formula & space group & system & functional & remark & result \\
\hline
Cs3BP2 & C2/c & neutral Cs vacancy, site 4e at 0 0.16 0.25, Cs-rich & r2SCAN+rVV10 & - & unrelaxed formation energy 2.72 eV; change of net moment 0.9 μB \\
As1 O1 Y1 Zn1 & P4/nmm, tetragonal & C-for-As substitution & r2SCAN with HSE06 band edges & - & transition level above valence band (0/-1) 0.01 eV; transition level below conduction band (0/-1) 1.79 eV \\
TiAuIn & F-43m & (311) surface, ending in Au over In and, on the other side, ending in Ti over In & r2SCAN meta-GGA & - & mean surface energy 1.54 J/m²; mean tensile surface stress averaged over directions 0.5 N/m \\
H2 Np1 & Fm$\bar{3}$m, cubic & - & r2SCAN meta-GGA & - & volume 12.7 Å³ per atom \\
Gd2SiO5 & C2/c & (001) surface, ending in Gd over O, from the bulk band edges & r2SCAN meta-GGA & - & electron affinity 0.72 eV \\
Ge4 Mo3 Sc2(100) slab & Pnma, orthorhombic & 2 Sc termination above Ge & r2SCAN meta-GGA & - & work function 3.70 eV \\
KLaS2 & R-3m & interstitial K & r2SCAN+rVV10 with HSE06 band edges & - & transition level above valence band (+1/0) 3.42 eV; transition level below conduction band (+1/0) 0.07 eV \\
Ba4 O5 Sr1 & I4/m, tetragonal & La-for-Ba substitution & r2SCAN with HSE06 band edges & Its formation energy is below zero at every Fermi level, so either the crystal takes up this defect in bulk, or a competing phase that would limit it isn't listed & transition level above valence band (+1/0) 3.49 eV; transition level below conduction band (+1/0) 0.00 eV \\
monoclinic ZrO$_2$ & - & complex formed by a Cl-for-O substitution and a Zr vacancy & PBE0 & Cl_O–v_Zr(+1) can rearrange into a lower defect; the host may rearrange around Cl_O–v_Zr(+1); Cl_O–v_Zr can rearrange into a lower defect & transition level above valence band (+1/-1) 1.81 eV \\
Bi6 O20 P4 Sr1 & P$\bar{1}$, triclinic & Cl-for-O substitution, site 2i at 0.32 0.91 0.9, in the growth that favours it most & r2SCAN with HSE06 band edges & - & formation energy with Fermi level at valence band top (charge +1) -1.05 eV; formation energy with Fermi level at valence band top (charge 0) 2.74 eV; formation energy with Fermi level at valence band top (charge -1) 7.18 eV \\
Ga2 O3 & - & F–vacancy pair moving on the O sublattice, β-phase, +3 charge state & r2SCAN meta-GGA & The guest and the vacancy have formal charges of one sign, so they may repel, and be kept together only by the definition; this method missed its lab check & migration barrier (along [0 1 0]) 1.29 eV \\
B4 Ir3 Zr1(11$\bar{2}$0) slab & P6$_3$/m, hexagonal & Zr$_2$B$_2$ termination above B and, on the other side, B termination above Ir & r2SCAN meta-GGA & - & mean surface energy 2.49 J/m²; mean tensile surface stress averaged over directions 3.4 N/m \\